Simulation summary

r2SCAN meta-GGA run on CuInF6 in P-31c (remark: the magnetic order is undecided) finished: net magnetic moment = 0.00 μB per atom
r2SCAN meta-GGA run on HfSeS in P3m1 finished: net magnetic moment = 0.00 μB per atom